Calculated properties

At the rev-vdW-DF2 on r²SCAN+rVV10 geometries level, one H2O molecule in SiO2 (amorphous, ordinary density, from bond switching) (passing through a ring of 8 Si and 8 O at one periodic cell's bottleneck, centred 1.98 Å from the nearest atom of the undisturbed structure, closest contact 1.60 Å between H of the gas and O of the glass) (remark: not checked against measurements; the glass is a bond-switching model) shows an ETS − E_gas for permeation (TS: highest point of the easiest path through the glass, gas: free-gas reference state) of 0.59 eV and an Ea for diffusion (highest transition state on the easiest route through the glass vs. the most stable site) of 1.08 eV.